Calculated properties

Compound  System  Functional  Remark  Spin density integrated over the atom's Voronoi cell [electrons]
c-silicon  (Pt_Si–O_i) defect complex, charge +1, spin 1/2, about Cs symmetry, nucleus: Pt with 4 Si at 2.33 to 2.37 Å, part of the defect and with the most spin  PBEsol on HSE06 geometries  probably depends on the cell's size  0.118